{"formula": "Ca4 Se1 Sr2 Te5", "sg": "C2/m", "case": "uniaxially strained by -2% along [010]", "xc": "HSE12s", "calculated band gap [eV]": 2.3}
{"formula": "Mg1 Na1 Rb1 Te2", "sg": "I-4m2", "xc": "r2SCAN meta-GGA", "electron effective mass [m_e]": 0.23}
{"formula": "Al1 Co1 Ru1 Ta1", "sg": "Pmmm", "xc": "DFT (PBEsol)", "orbital moment of the most magnetic element [μB]": 0.044}
{"formula": "CsLiZrF6", "sg": "P312", "case": "+3% biaxial strain in the (0001) plane", "xc": "vdW-DF-cx", "calculated smallest direct gap [eV]": 6.915}
{"formula": "La1 Li2 S4 Y1", "sg": "I-4m2", "case": "lattice fixed to that of Li2YLuS4", "xc": "HSE06 hybrid DFT", "calculated smallest direct gap [eV]": 2.880, "median energy of the optical transitions [eV]": 7.061}
{"formula": "Co4 Ga3 Mn1", "sg": "Pmmm", "xc": "MS-B86bl", "remark": "doubtful", "density of states within about 0.2 eV of the Fermi level [states/eV per atom]": 0.397, "spin polarisation near the Fermi level [%]": 50.65, "largest spin moment on one atom [μB]": 3.297}
{"formula": "NiMo8", "sg": "I4/mmm", "xc": "DFT (PBEsol)", "elastic constant C33 [GPa]": 412.4, "elastic constant C44 [GPa]": 87.00, "Poisson's ratio (Hill average)": 0.353, "longitudinal speed of sound in a polycrystal [km/s]": 6.116, "transverse speed of sound in a polycrystal [km/s]": 2.918, "elastic Debye temperature [K]": 397.3}
{"formula": "Ca2 Mn1 N3", "sg": "P-1", "xc": "r2SCAN meta-GGA", "remark": "doubtful: it includes the strain energy of another functional's geometry", "formation energy [eV/atom]": -1.0}
{"formula": "As2 In5 P3", "sg": "C2", "xc": "PET-MAD-S 1.6 (machine-learned potential)", "elastic Debye temperature [K]": 259.0}
{"formula": "Hf2 Nb1 S8 Zr1", "sg": "P3m1", "case": "uniaxially strained by -0.8% along [1-100]", "xc": "vdW-DF2", "calculated band gap [eV]": 0.0}
{"formula": "Bi2 Ca1 Hg2 Na2", "sg": "R-3m", "xc": "DFT (PBEsol)", "formation energy [eV/atom]": -0.4}
{"formula": "Ba1 Bi1 F6", "sg": "R-3m", "case": "2 GPa", "xc": "r²SCAN+rVV10", "density of states within about 0.2 eV of the Fermi level [states/eV per atom]": 0.433}
{"formula": "NiAgB2F8", "sg": "P-3m1", "xc": "DFT (PBEsol)", "spin polarisation near the Fermi level [%]": -83.60, "largest spin moment on one atom [μB]": 1.099}
{"formula": "Pb2 S2 Se1 Zn1", "sg": "C2", "xc": "r2SCAN meta-GGA", "volume [Å³/atom]": 25}
{"formula": "Cd1 Hg1 S4 Zn2", "sg": "Fmm2", "xc": "N12", "calculated band gap [eV]": 1.3}
{"formula": "N4 Nb1 V2 Zr1", "sg": "P4/mmm", "xc": "r2SCAN meta-GGA", "density of states within about 0.2 eV of the Fermi level [states/eV per atom]": 0.503, "spin polarisation near the Fermi level [%]": 40.69, "largest spin moment on one atom [μB]": 1.882}
{"formula": "SrIrNi", "sg": "Imma", "case": "-1.6% uniaxial strain along [100]", "xc": "r2SCAN meta-GGA", "lattice constant a [Å]": 5.163, "lattice constant b [Å]": 5.402, "lattice constant c [Å]": 7.635, "density [g/cm³]": 10.56, "mean distance to the nearest neighbour [Å]": 2.771, "shortest distance from Ni to its first shell of neighbours [Å]": 2.671}
{"formula": "LaFe4Al8", "sg": "I4/mmm", "case": "-2.25% biaxial strain in the (001) plane", "xc": "SevenNet-l3i5 (machine-learned potential)", "volume [Å³/atom]": 15}
{"formula": "Bi5 S4 Sb1 Te5", "sg": "P3m1", "case": "+1% (0001) biaxial strain", "xc": "HSE06+D3", "calculated smallest direct gap [eV]": 0.603, "energy relative to the unstrained cell [meV/atom]": 1.478, "mean in-plane stress, positive in tension [GPa]": 0.837}
{"formula": "InSe", "sg": "C2/m", "case": "-1% uniaxial strain along [100]", "xc": "rVV10", "remark": "doubtful: it relaxed to a cell whose proportions differ from the given one's by over 8%", "energy relative to the unstrained cell [meV/atom]": 0.526, "uniaxial stress, positive in tension [GPa]": -0.606}
{"formula": "Ni1 Pt4 Ru1 Si4", "sg": "Amm2", "case": "uniaxial strain ∥ [100]: +1%, transverse dimensions constant", "xc": "HSE06 hybrid DFT", "calculated band gap [eV]": 0.0}
{"formula": "Al2 Ga1 In1 N3 P1", "sg": "Imm2", "xc": "SCAN", "remark": "doubtful: it includes the strain energy of another functional's geometry", "energy relative to the Cm order [meV/atom]": 4.955}
{"formula": "Ag2 Mo1 Ni4 Ti1", "sg": "P-4m2", "xc": "r²SCAN+rVV10", "calculated band gap [eV]": 0.0}
{"formula": "Al1 Ga2 N4 Y1", "sg": "C2/m", "xc": "r2SCAN meta-GGA", "remark": "doubtful", "hole mass (harmonic mean over directions) [m_e]": 0.605}